binary-encounter-Bethe (BEB) theory on Hartree-Fock orbitals with an ωB97M-V threshold run on gaseous GeHCl, name: chlorogermylene finished: peak total electron-impact ionization cross section = 7.41 Å²
binary-encounter-Bethe (BEB) theory on Hartree-Fock orbitals with an ωB97M-V threshold run on gaseous SiH(NMe2)2, name: bis(dimethylamido)hydridosilicon (remark: not checked against measurements) finished: peak total electron-impact ionization cross section = 19.0 Å², electron energy at the peak of the ionization cross section = 73 eV
binary-encounter-Bethe (BEB) theory on Hartree-Fock orbitals with an ωB97M-V threshold run on gaseous SeH, name: selenium monohydride (remark: not checked against measurements) finished: peak total electron-impact ionization cross section = 4.71 Å², electron energy at the peak of the ionization cross section = 56 eV
binary-encounter-Bethe (BEB) theory on Hartree-Fock orbitals with an ωB97M-V threshold run on gaseous In(MeCp)Me, name: methyl(methylcyclopentadienyl)indium (remark: not checked against measurements) finished: peak total electron-impact ionization cross section = 21.2 Å², electron energy at the peak of the ionization cross section = 72 eV
binary-encounter-Bethe (BEB) theory on Hartree-Fock orbitals with an ωB97M-V threshold run on gaseous Ge(SiH3)2, name: bis(silyl)germanium (remark: not checked against measurements) finished: peak total electron-impact ionization cross section = 13.3 Å², electron energy at the peak of the ionization cross section = 54 eV
binary-encounter-Bethe (BEB) theory on Hartree-Fock orbitals with an ωB97M-V threshold run on gaseous SiEt2Cl2, name: dichlorodiethylsilane (remark: not checked against measurements) finished: peak total electron-impact ionization cross section = 19.6 Å², electron energy at the peak of the ionization cross section = 72 eV
binary-encounter-Bethe (BEB) theory on Hartree-Fock orbitals with an ωB97M-V threshold run on gaseous IrO(OH)2, name: dihydroxooxoiridium (remark: not checked against measurements; Hartree-Fock's electronic state may differ from DFT's) finished: peak total electron-impact ionization cross section = 9.38 Å², electron energy at the peak of the ionization cross section = 94 eV
binary-encounter-Bethe (BEB) theory on Hartree-Fock orbitals with an ωB97M-V threshold run on gaseous CrOBr, name: bromooxochromium (remark: not checked against measurements; its ionization threshold is unsure; Hartree-Fock's electronic state may differ from DFT's) finished: peak total electron-impact ionization cross section = 8.33 Å², electron energy at the peak of the ionization cross section = 76 eV
binary-encounter-Bethe (BEB) theory on Hartree-Fock orbitals with an ωB97M-V threshold run on gaseous IrH2, name: iridium dihydride (remark: not checked against measurements; Hartree-Fock's electronic state may differ from DFT's) finished: peak total electron-impact ionization cross section = 7.87 Å², electron energy at the peak of the ionization cross section = 67 eV
binary-encounter-Bethe (BEB) theory on Hartree-Fock orbitals with an ωB97M-V threshold run on gaseous GeH(NMe2)2, name: bis(dimethylamido)hydridogermanium (remark: not checked against measurements) finished: peak total electron-impact ionization cross section = 19.2 Å², electron energy at the peak of the ionization cross section = 73 eV
binary-encounter-Bethe (BEB) theory on Hartree-Fock orbitals with an ωB97M-V threshold run on gaseous GeCl2(OH2), name: aquadichlorogermanium (remark: not checked against measurements) finished: peak total electron-impact ionization cross section = 11.8 Å², electron energy at the peak of the ionization cross section = 70 eV
binary-encounter-Bethe (BEB) theory on Hartree-Fock orbitals with an ωB97M-V threshold run on gaseous AlMe3(py), name: trimethyl(pyridine)aluminium (remark: not checked against measurements) finished: peak total electron-impact ionization cross section = 24.0 Å², electron energy at the peak of the ionization cross section = 72 eV
binary-encounter-Bethe (BEB) theory on Hartree-Fock orbitals with an ωB97M-V threshold run on gaseous GeF, name: fluorogermylidyne radical finished: peak total electron-impact ionization cross section = 4.47 Å²
binary-encounter-Bethe (BEB) theory on Hartree-Fock orbitals with an ωB97M-V threshold run on gaseous i-C3F7, name: heptafluoroisopropyl radical finished: peak total electron-impact ionization cross section = 10.2 Å²
binary-encounter-Bethe (BEB) theory on Hartree-Fock orbitals with an ωB97M-V threshold run on gaseous SnH3(SiH3), name: trihydrido(silyl)tin (remark: not checked against measurements) finished: peak total electron-impact ionization cross section = 9.73 Å², electron energy at the peak of the ionization cross section = 56 eV
binary-encounter-Bethe (BEB) theory on Hartree-Fock orbitals with an ωB97M-V threshold run on gaseous W(OMe), name: methoxotungsten (remark: not checked against measurements; Hartree-Fock's electronic state may differ from DFT's; a ground state's spin is unsure) finished: peak total electron-impact ionization cross section = 9.83 Å², electron energy at the peak of the ionization cross section = 69 eV
binary-encounter-Bethe (BEB) theory on Hartree-Fock orbitals with an ωB97M-V threshold run on gaseous Ta(CF3)F4, name: tetrafluoro(trifluoromethyl)tantalum (remark: not checked against measurements; Hartree-Fock's electronic state may differ from DFT's) finished: peak total electron-impact ionization cross section = 10.7 Å², electron energy at the peak of the ionization cross section = 126 eV
binary-encounter-Bethe (BEB) theory on Hartree-Fock orbitals with an ωB97M-V threshold run on gaseous In(MeCp)Me2, name: dimethyl(methylcyclopentadienyl)indium (remark: not checked against measurements) finished: peak total electron-impact ionization cross section = 23.9 Å², electron energy at the peak of the ionization cross section = 73 eV
binary-encounter-Bethe (BEB) theory on Hartree-Fock orbitals with an ωB97M-V threshold run on gaseous W(NtBu)2, name: bis(tert-butylimido)tungsten (remark: not checked against measurements; Hartree-Fock's electronic state may differ from DFT's; spin-contaminated) finished: peak total electron-impact ionization cross section = 30.4 Å², electron energy at the peak of the ionization cross section = 74 eV
binary-encounter-Bethe (BEB) theory on Hartree-Fock orbitals with an ωB97M-V threshold run on gaseous tmeda, name: tetramethylethylenediamine finished: peak total electron-impact ionization cross section = 20.6 Å²
binary-encounter-Bethe (BEB) theory on Hartree-Fock orbitals with an ωB97M-V threshold run on gaseous ZrF4(py), name: tetrafluoro(pyridine)zirconium (remark: not checked against measurements; Hartree-Fock's electronic state may differ from DFT's) finished: peak total electron-impact ionization cross section = 17.3 Å², electron energy at the peak of the ionization cross section = 98 eV
binary-encounter-Bethe (BEB) theory on Hartree-Fock orbitals with an ωB97M-V threshold run on gaseous ZrEtCl, name: chloro(ethyl)zirconium (remark: not checked against measurements; Hartree-Fock's electronic state may differ from DFT's; a ground state's spin is unsure) finished: peak total electron-impact ionization cross section = 14.2 Å², electron energy at the peak of the ionization cross section = 66 eV
binary-encounter-Bethe (BEB) theory on Hartree-Fock orbitals with an ωB97M-V threshold run on gaseous MoO(NH2), name: amidooxomolybdenum (remark: not checked against measurements; Hartree-Fock's electronic state may differ from DFT's) finished: peak total electron-impact ionization cross section = 8.53 Å², electron energy at the peak of the ionization cross section = 80 eV
binary-encounter-Bethe (BEB) theory on Hartree-Fock orbitals with an ωB97M-V threshold run on gaseous NbF2Cl3, name: trichlorodifluoroniobium (remark: not checked against measurements; Hartree-Fock's electronic state may differ from DFT's) finished: peak total electron-impact ionization cross section = 13.3 Å², electron energy at the peak of the ionization cross section = 86 eV
binary-encounter-Bethe (BEB) theory on Hartree-Fock orbitals with an ωB97M-V threshold run on gaseous MoCp2(OH)2, name: bis(cyclopentadienyl)dihydroxomolybdenum (remark: not checked against measurements; Hartree-Fock's electronic state may differ from DFT's) finished: peak total electron-impact ionization cross section = 30.2 Å², electron energy at the peak of the ionization cross section = 78 eV
binary-encounter-Bethe (BEB) theory on Hartree-Fock orbitals with an ωB97M-V threshold run on gaseous Ru(allyl)I(CO)3, name: (allyl)tricarbonyliodoruthenium (remark: not checked against measurements; Hartree-Fock's electronic state may differ from DFT's) finished: peak total electron-impact ionization cross section = 24.5 Å², electron energy at the peak of the ionization cross section = 76 eV
binary-encounter-Bethe (BEB) theory on Hartree-Fock orbitals with an ωB97M-V threshold run on gaseous Mo(SiMe3)F5, name: pentafluoro(trimethylsilyl)molybdenum (remark: not checked against measurements; Hartree-Fock's electronic state may differ from DFT's) finished: peak total electron-impact ionization cross section = 18.5 Å², electron energy at the peak of the ionization cross section = 96 eV
binary-encounter-Bethe (BEB) theory on Hartree-Fock orbitals with an ωB97M-V threshold run on gaseous SiHBrI, name: bromoiodosilyl radical (remark: not checked against measurements) finished: peak total electron-impact ionization cross section = 12.7 Å², electron energy at the peak of the ionization cross section = 57 eV
binary-encounter-Bethe (BEB) theory on Hartree-Fock orbitals with an ωB97M-V threshold run on gaseous Si(NH2)(NMe2)2, name: amidobis(dimethylamido)silicon (remark: not checked against measurements) finished: peak total electron-impact ionization cross section = 21.3 Å², electron energy at the peak of the ionization cross section = 74 eV
binary-encounter-Bethe (BEB) theory on Hartree-Fock orbitals with an ωB97M-V threshold run on gaseous SF4Cl, name: chlorotetrafluorosulfur finished: peak total electron-impact ionization cross section = 8.81 Å²
binary-encounter-Bethe (BEB) theory on Hartree-Fock orbitals with an ωB97M-V threshold run on gaseous GaMe(OH2), name: aqua(methyl)gallium (remark: not checked against measurements) finished: peak total electron-impact ionization cross section = 9.21 Å², electron energy at the peak of the ionization cross section = 70 eV
binary-encounter-Bethe (BEB) theory on Hartree-Fock orbitals with an ωB97M-V threshold run on gaseous SiH(NiPr2), name: (diisopropylamido)hydridosilicon (remark: not checked against measurements) finished: peak total electron-impact ionization cross section = 21.5 Å², electron energy at the peak of the ionization cross section = 72 eV